Compound  Symmetry  System  Method  Result  experimental value
orthorhombic YLuHf4Zr2  #25  -  DFT-PBE  mean density of states in a window of roughly ±0.4 eV centred on EF 0.945 states/eV per atom  -
trigonal TiSnS3Se  #156  neutral selenium vacancy (V_{Se}), 24-atom simulation cell  PBE+D3(BJ)  mean outward relaxation of the nearest neighbours around the defect 0.235 Å; maximum atomic displacement in the host lattice 0.253 Å  -
fcc Ru  -  -  optB88-vdW  calculated band-gap energy 0.00 eV  Ru (phase not stated): band gap = 0 eV (a metal, no gap)
trigonal ScInAlN3  #156  (11-20)-oriented surface, film 7.8 angstroms in thickness  DFT-PBEsol  electron affinity χ 3.76 eV  -